Crystal; System; Method; Remark; H binding energy with EF at the valence band edge of a-InGaZnO4 (free-atom reference, positive = bound) [eV]; Energy required to remove the H atom to a free atom, with the Fermi level at midgap of amorphous InGaZnO4 [eV]; Eb(H) at EF = EC of a-InGaZnO4 (vs. free H atom, Eb > 0 means bound) [eV]
V_O + H near the interface of a-HfO2 on a-InGaZnO4; d_int = 6.3 Å (in a-InGaZnO4, from interface #1); r2SCAN; "one site in one model; a nearby site is lower; a lower state of another sort isn't counted; a lower structure may be missing; the passivant doesn't stay bonded at the defect; includes a wider rearrangement of the stack; its depth differs with its charge; not checked against measurements"; 4.56; 3.81; 3.05